First-principles data

According to DD-PBE0 on HSE06 geometries, the hafnium vacancy paired with the oxygen vacancy in monoclinic hafnium dioxide (charge -1, spin 1/2, on the O site with 3 Hf at a mean 2.08 Å, about C1 symmetry, nucleus: Hf with 7 O at 2.01 to 2.26 Å, 2.12 Å from the atom with the most spin) (remark: this charge is never the stable one; the isotropic part lacks core polarization) has an isotropic ¹⁷⁷Hf hyperfine coupling a of -21.8 MHz and an axial ¹⁷⁷Hf hyperfine coupling b (A∥ = a + 2b) of -0.87 MHz.